| Formula | Symmetry | Method | Result |
|---|---|---|---|
| Sn₂NiMg₈ | #71 | r2SCAN | free-carrier plasma frequency 4.13 eV; r.m.s. Fermi speed 6.71 ×10⁵ m/s; ρ·λ 20.6 ×10⁻¹⁶ Ω m²; lowest plasma frequency ω_p 3.59 eV; Drude plasma energy (maximum over directions) 4.83 eV; ρ × λ (best axis) 16.2 ×10⁻¹⁶ Ω m² |
| ZnCu₄La₅ | #123 | r2SCAN | free-carrier plasma frequency 4.63 eV; r.m.s. Fermi speed 5.05 ×10⁵ m/s; ρ·λ 12.9 ×10⁻¹⁶ Ω m²; lowest plasma frequency ω_p 4.09 eV; Drude plasma energy (maximum over directions) 4.88 eV; ρ × λ (best axis) 11.5 ×10⁻¹⁶ Ω m² |
| CuIrCa₂ | #38 | r2SCAN | free-carrier plasma frequency 2.14 eV; r.m.s. Fermi speed 3.25 ×10⁵ m/s; ρ·λ 39.1 ×10⁻¹⁶ Ω m²; lowest plasma frequency ω_p 1.78 eV; Drude plasma energy (maximum over directions) 2.44 eV; ρ × λ (best axis) 26.3 ×10⁻¹⁶ Ω m² |
| CuPtLa₂ | #11 | r2SCAN | free-carrier plasma frequency 3.99 eV; r.m.s. Fermi speed 3.99 ×10⁵ m/s; ρ·λ 13.6 ×10⁻¹⁶ Ω m²; lowest plasma frequency ω_p 3.65 eV; Drude plasma energy (maximum over directions) 4.48 eV; ρ × λ (best axis) 10.9 ×10⁻¹⁶ Ω m² |
| Zn₂Ni₂Ca₃Sb₄ | #164 | r2SCAN | free-carrier plasma frequency 2.95 eV; r.m.s. Fermi speed 4.44 ×10⁵ m/s; ρ·λ 28.6 ×10⁻¹⁶ Ω m²; lowest plasma frequency ω_p 0.42 eV; Drude plasma energy (maximum over directions) 3.60 eV; ρ × λ (best axis) 19.3 ×10⁻¹⁶ Ω m² |
| Y4RuGa12 | Im-3m | r2SCAN | free-carrier plasma frequency 3.24 eV; r.m.s. Fermi speed 4.25 ×10⁵ m/s; ρ·λ 22.7 ×10⁻¹⁶ Ω m² |
| Ca8ZnGa2 | C2/m | r2SCAN | free-carrier plasma frequency 1.83 eV; r.m.s. Fermi speed 3.46 ×10⁵ m/s; ρ·λ 53.6 ×10⁻¹⁶ Ω m²; lowest plasma frequency ω_p 1.26 eV; Drude plasma energy (maximum over directions) 2.11 eV; ρ × λ (best axis) 42.5 ×10⁻¹⁶ Ω m² |
| Ga₄PdRhSc₂ | #38 | r2SCAN | free-carrier plasma frequency 4.50 eV; r.m.s. Fermi speed 5.03 ×10⁵ m/s; ρ·λ 13.0 ×10⁻¹⁶ Ω m²; lowest plasma frequency ω_p 3.93 eV; Drude plasma energy (maximum over directions) 5.04 eV; ρ × λ (best axis) 10.3 ×10⁻¹⁶ Ω m² |
| Pd₉Fe₂Mn | #123 | r2SCAN | free-carrier plasma frequency 4.96 eV; r.m.s. Fermi speed 4.88 ×10⁵ m/s; ρ·λ 12.8 ×10⁻¹⁶ Ω m²; lowest plasma frequency ω_p 4.79 eV; Drude plasma energy (maximum over directions) 5.05 eV; ρ × λ (best axis) 12.2 ×10⁻¹⁶ Ω m² |
| ZnPd₈Ti₂ | #12 | r2SCAN | free-carrier plasma frequency 3.13 eV; r.m.s. Fermi speed 3.05 ×10⁵ m/s; ρ·λ 16.8 ×10⁻¹⁶ Ω m²; lowest plasma frequency ω_p 3.01 eV; Drude plasma energy (maximum over directions) 3.25 eV; ρ × λ (best axis) 15.5 ×10⁻¹⁶ Ω m² |
| cubic perovskite NiLaO₃ | - | r2SCAN+U | free-carrier plasma frequency 3.46 eV; r.m.s. Fermi speed 6.99 ×10⁵ m/s; ρ·λ 29.4 ×10⁻¹⁶ Ω m²; spin polarization of the current 100 % |
| Pd₈Mn₂Nb | #12 | r2SCAN | free-carrier plasma frequency 2.12 eV; r.m.s. Fermi speed 2.27 ×10⁵ m/s; ρ·λ 29.0 ×10⁻¹⁶ Ω m²; lowest plasma frequency ω_p 1.97 eV; Drude plasma energy (maximum over directions) 2.30 eV; ρ × λ (best axis) 24.2 ×10⁻¹⁶ Ω m² |
| GaMg₂₃Y₆ | #225 | r2SCAN | free-carrier plasma frequency 2.47 eV; r.m.s. Fermi speed 3.49 ×10⁵ m/s; ρ·λ 30.8 ×10⁻¹⁶ Ω m² |
| PdNi₃Ti₂HfAs₄ | #6 | r2SCAN | free-carrier plasma frequency 0.98 eV; r.m.s. Fermi speed 2.09 ×10⁵ m/s; ρ·λ 113 ×10⁻¹⁶ Ω m²; lowest plasma frequency ω_p 0.80 eV; Drude plasma energy (maximum over directions) 1.09 eV; ρ × λ (best axis) 84.8 ×10⁻¹⁶ Ω m² |
| Li3Au4Al | I4/mmm | r2SCAN | free-carrier plasma frequency 7.68 eV; r.m.s. Fermi speed 11.5 ×10⁵ m/s; ρ·λ 9.91 ×10⁻¹⁶ Ω m²; lowest plasma frequency ω_p 7.63 eV; Drude plasma energy (maximum over directions) 7.70 eV; ρ × λ (best axis) 9.67 ×10⁻¹⁶ Ω m² |
| Ga₃Y | #194 | r2SCAN | free-carrier plasma frequency 4.59 eV; r.m.s. Fermi speed 7.93 ×10⁵ m/s; ρ·λ 19.5 ×10⁻¹⁶ Ω m²; lowest plasma frequency ω_p 3.54 eV; Drude plasma energy (maximum over directions) 6.19 eV; ρ × λ (best axis) 11.1 ×10⁻¹⁶ Ω m² |